Computed values

We ran GFN1-xTB (tight binding) on hexagonal MoSSe in P-6m2 (remark: doubtful: it relaxed to a cell whose proportions differ from the given one's by over 8%) and found that its average electron effective mass is 0.81 m0.
When trigonal Al2GaN3 in P3m1 (sheared by +1.5% between the [11-20] and [1-100] axes) is calculated with DFT (PBEsol) (remark: doubtful), the average electron effective mass is 0.25 m0.
We ran rev-vdW-DF2 on orthorhombic GaB7N8 in Imm2 (at p = 1.5 GPa) and found that its average electron effective mass is 0.51 m0.
We ran RPBE on rhombohedral AlLuSc2O6 in R3 (remark: doubtful) and found that its average electron effective mass is 2.97 m0.
We ran optB88-vdW on monoclinic Al7GaP8 in Pm (+2% [010] uniaxial strain, lateral dimensions fixed) and found that its average electron effective mass is 0.32 m0.
When orthorhombic CdMg2O3 in Immm (ε_biax = -1.5% in the (001) plane) is calculated with optB88-vdW, the average electron effective mass is 0.26 m0.
We ran DFT-LDA on MgZnO2 in P4/mmm (+1% uniaxial strain along [100]) and found that its average electron effective mass is 0.25 m0.
When an atomically thin sheet of ScBCO is calculated with GLLB-SC, the average electron effective mass is 0.68 m0.
We ran DFT (PBE) on rhombohedral PbNb2O6 (lead metaniobate) in R3 (remark: doubtful) and found that its average electron effective mass is 5.83 m0.
We ran DFT-LDA on monoclinic Ta2HfMgO8 in P2 (remark: doubtful) and found that its average electron effective mass is 1.30 m0.
When tetragonal Ti2SrPbO6 in I-42m (at the lattice parameters of PbSrSn2O6) is calculated with r2SCAN meta-GGA (remark: doubtful), the average electron effective mass is 0.73 m0.
When a sheet of CdF2 (+1% biaxial strain in its plane) is calculated with DFT-LDA, the average electron effective mass is 0.54 m0.
We ran GLLB-SC on orthorhombic Si2GeO6 in C222 (ε_biax = -2% in the (001) plane) and found that its average electron effective mass is 0.60 m0.
When tetragonal Ba2CaWO6 (barium calcium tungstate) in I4/m is calculated with DFT (PBEsol), the average electron effective mass is 0.81 m0.
We ran DFT (PBE) on cubic NaSbF6 (sodium hexafluoroantimonate) in Fm-3m (-0.8% uniaxial strain parallel to [110]) and found that its average electron effective mass is 0.91 m0.
When TiSiO4 in P2 is calculated with WC (remark: doubtful), the average electron effective mass is 4.93 m0.